{"compound": "VB3", "space_group": "R-3m", "method": "r2SCAN", "bulk modulus B_0 [GPa]": 277}
{"compound": "CaLa3Au4", "space_group": "I4/mmm", "method": "r2SCAN", "bulk modulus B_0 [GPa]": 68}
{"compound": "Na5LuMo4O16", "space_group": "I41/a", "method": "r2SCAN", "bulk modulus B_0 [GPa]": 58}
{"compound": "Cr3CN", "space_group": "Cmcm", "method": "r2SCAN", "bulk modulus B_0 [GPa]": 180}